DFT results

| Crystal | Space group | Functional | Remark | Result |
|---|---|---|---|---|
| YbNi | Pnma, #62 | DFT (r2SCAN) | the magnetic order is undecided | largest atomic moment 0.33 μB; magnetisation 0.00 T; size of the spin polarisation at Fermi level 0.0 %; lead of parallel spins over the best other order -2 meV per magnetic atom |
| Fe2GeO5 | C2/c | a test of r2SCAN+U's magnetic order (no splitting calculated) | - | mean altermagnetic splitting in HSE06 0.000 eV |